Calculated properties

trigonal ordered Sn0.2Si0.8C in P3m1 by r2SCAN+D3(BJ) → volume 11 Å³ per atom
wurtzite GaAs in P63mc by PBE → energy relative to the zinc blende structure 11.05 meV/atom